Formula  System  Functional  Remark  Result
amorphous SiO₂ surface bearing 4.1 OH groups per nm²  reaction Ru(tmm)(CO)3 → Ru(tmm)(CO)2* + CO (Ru(tmm)(CO)3 = tricarbonyl(trimethylenemethane)ruthenium) at a full inhibitor layer of octylphosphonic acid (bound by OctPO3H2 + OH* → PC8H18O3* + H2O; 4.1 per nm²), less one molecule per cell,, surface cell area 1.45 nm²  ωB97M-V//r²SCAN+rVV10  not checked against measurements; a higher saddle may lie on the way; from a constrained structure, not a true saddle; one patch of a glass that a learned potential made; the reference layer relaxed to a lower form; the slab has a lower form  transition-state energy (relative to the separated reactants) 1.70 eV; activation barrier (from the adsorbed state) 2.33 eV; shift of the transition-state energy by the inhibitor (inhibited less uninhibited surface, each at its best site) 0.87 eV
bare TiN(100) surface  bis(acetylacetonato)dicarbonylruthenium adsorbed, surface cell area 1.78 nm²  transition-state theory on r²SCAN+rVV10  not checked against measurements; the adsorbed molecule has a nearly broken bond  Arrhenius activation energy of molecular desorption (250 °C) 3.68 eV; log10 of the prefactor of molecular desorption in s⁻¹ (250 °C) 19.8; log10 of the rate constant of molecular desorption in s⁻¹ (150 °C) -24.0; log10 of the rate constant of molecular desorption in s⁻¹ (250 °C) -15.6; log10 of the rate constant of molecular desorption in s⁻¹ (350 °C) -9.9; log10 of the rate constant of molecular desorption in s⁻¹ (450 °C) -5.9